Simulation summary

| formula | symmetry | case | method | result |
|---|---|---|---|---|
| SrPb2S3 | Immm | (150) surface | r2SCAN+rVV10 | surface energy 0.50 J/m² |
| PbTcO3 | P31c | - | DFT-r2SCAN | largest atomic moment 1.44 μB; magnetisation 0.00 T; lead of parallel spins over the best other order -216 meV per magnetic atom |
| rhombohedral Ni8Co3Mo | R-3m | - | DFT-r2SCAN | largest atomic moment 1.65 μB; magnetisation 0.88 T; size of the spin polarisation at Fermi level 46 %; lead of parallel spins over the best other order 17 meV per magnetic atom |
| In2GaAlAs4 | P2221 | - | DFT-r2SCAN | bulk modulus 65 GPa |